DFT-PBEsol gives the band of the Hf-Cl stretch of Cl bonded to Hf (the lower in wavenumber of 2 such; one mode per cell) at the reacting site after the step Ta-O-H* + HfCl4 → Ta-O-HfCl3* + HCl (earlier: TaCl5 binds at O-H and loses Cl as HCl, then H2O replaces the grafted group's Cl with OH, releasing HCl (four times)) on α-cristobalite SiO2(101) with a single-silanol density of 4.9 nm⁻² (cell area 1.6 nm²) (remark: not checked against measurements; the product may have lower forms; less sure, as it couples to atoms that were held; rough, from few k-points) an IR intensity per cell summed over both in-plane directions of 7.8 km/mol.